First-principles data

## In-Ga-Zn oxide (amorphous, 3:1:1 metal atomic ratio), In atom (bonded to 5 O; 2.67 Å from the defect) at an O vacancy holding two H (charge +2; as one H on metal and a hydroxyl; the missing O was bonded to 1 In and 2 Ga; nearest metals Ga at 1.9 Å, Ga at 2.2 Å, In at 2.8 Å, In at 3.4 Å and In at 3.5 Å)
r2SCAN results
remark: not checked against measurements; a learned potential made the glass; without the cell's charged background, about 0.2 eV higher per unit of positive charge; with the core hole its sign may differ
initial-state In 1s binding-energy shift (relative to its element's mean in the defect-free film): 0.20 eV
initial-state In 1s binding-energy shift (relative to the same atom without the defect): 0.46 eV

## In-Ga-Zn oxide (amorphous, 10:1:1 metal atomic ratio), In atom (neighbours O at 2.05, 2.13, 2.15, 2.28 and 2.29 Å; H at 1.92 Å; nearest metal In at 3.19 Å; 1.92 Å from the defect) at interstitial H (charge -1; as H on metal; nearest metals In at 1.9 Å, In at 2.1 Å, Ga at 2.3 Å, Ga at 2.6 Å and In at 2.8 Å)
r2SCAN results
remark: not checked against measurements; a learned potential made the glass; usually not the lowest form at this charge; without the cell's charged background, about 0.2 eV higher per unit of positive charge; with the core hole its sign may differ
initial-state In 1s binding-energy shift (relative to its element's mean in the defect-free film): -0.31 eV
initial-state In 1s binding-energy shift (relative to the same atom without the defect): -0.07 eV

## In-Ga-Zn oxide (amorphous, 4:1:1 metal atomic ratio), In atom (bonded to 5 O; 3.98 Å from the defect) at an O vacancy holding one H (charge +1; as H on metal; the missing O was bonded to 3 In; nearest metals In at 2.1 Å, In at 2.2 Å, In at 2.2 Å, In at 3.0 Å and In at 3.5 Å)
r2SCAN results
remark: not checked against measurements; a learned potential made the glass; without the cell's charged background, about 0.2 eV higher per unit of positive charge; with the core hole its sign may differ
initial-state In 1s binding-energy shift (relative to its element's mean in the defect-free film): 0.18 eV
initial-state In 1s binding-energy shift (relative to the same atom without the defect): 0.11 eV

## In-Ga-Zn oxide (amorphous, 2:3:1 metal atomic ratio), In atom (neighbours O at 2.00, 2.11, 2.13, 2.30 and 2.36 Å; nearest metal Ga at 3.03 Å; 2.39 Å from the defect) at an O vacancy (charge +2; the missing O was bonded to 2 In and 2 Ga; nearest metals Ga at 2.2 Å, In at 2.4 Å, In at 2.5 Å, Ga at 3.0 Å and Ga at 3.3 Å)
r2SCAN results
remark: not checked against measurements; a learned potential made the glass; without the cell's charged background, about 0.2 eV higher per unit of positive charge; with the core hole its sign may differ
initial-state In 1s binding-energy shift (relative to its element's mean in the defect-free film): 0.88 eV
initial-state In 1s binding-energy shift (relative to the same atom without the defect): 0.41 eV

## amorphous In-Zn-O with In:Zn = 2:1, In atom (bonded to 5 O; 2.57 Å from the defect) at interstitial H (charge +1; as a hydroxyl; nearest metals Zn at 2.4 Å, In at 2.6 Å, In at 2.8 Å, In at 2.9 Å and In at 3.0 Å)
r2SCAN results
remark: not checked against measurements; a learned potential made the glass; the structure isn't a minimum in HSE06; without the cell's charged background, about 0.2 eV higher per unit of positive charge; with the core hole its sign may differ
initial-state In 1s binding-energy shift (relative to its element's mean in the defect-free film): 0.22 eV
initial-state In 1s binding-energy shift (relative to the same atom without the defect): 0.30 eV

## amorphous In-Ga-O with In:Ga = 1:2, In atom (with a share of the trapped electrons; neighbours O at 2.12, 2.14, 2.20 and 2.27 Å; nearest metal In at 2.78 Å; 6.19 Å from the defect) at interstitial H (charge -1; as a hydroxyl; nearest metals Ga at 2.3 Å, Ga at 2.5 Å, Ga at 2.5 Å, Ga at 2.6 Å and In at 3.0 Å)
r2SCAN results
remark: not checked against measurements; a learned potential made the glass; metals trap two of the electrons, and in HSE06 such forms are almost never as stable as charge +1; includes a lasting rearrangement of the glass; without the cell's charged background, about 0.2 eV higher per unit of positive charge; with the core hole its sign may differ
initial-state In 1s binding-energy shift (relative to its element's mean in the defect-free film): -0.01 eV
initial-state In 1s binding-energy shift (relative to the same atom without the defect): -0.23 eV

## amorphous In-Ga-O with In:Ga = 2:1, In atom (bonded to 5 O; 3.87 Å from the defect) at an O vacancy holding two H (charge 0; as two H on metals; the missing O was bonded to 4 In; nearest metals In at 2.2 Å, In at 2.2 Å, In at 2.3 Å, In at 2.4 Å and Ga at 3.7 Å)
r2SCAN results
remark: not checked against measurements; a learned potential made the glass; with the core hole its sign may differ
initial-state In 1s binding-energy shift (relative to its element's mean in the defect-free film): -0.43 eV
initial-state In 1s binding-energy shift (relative to the same atom without the defect): -0.04 eV

## In-Ga-Zn oxide (amorphous, 3:2:1 metal atomic ratio), In atom (with a share of the trapped electrons; neighbours O at 2.16, 2.22, 2.22 and 2.29 Å; nearest metal Zn at 3.01 Å; 1.89 Å from the defect) at an O vacancy (charge 0; the missing O was bonded to 3 In and 1 Zn; nearest metals In at 1.9 Å, Zn at 1.9 Å, In at 2.1 Å, In at 3.2 Å and Zn at 3.5 Å)
r2SCAN results
remark: not checked against measurements; a learned potential made the glass; it may ionize in a larger cell; with the core hole its sign may differ
initial-state In 1s binding-energy shift (relative to its element's mean in the defect-free film): 0.20 eV
initial-state In 1s binding-energy shift (relative to the same atom without the defect): 0.06 eV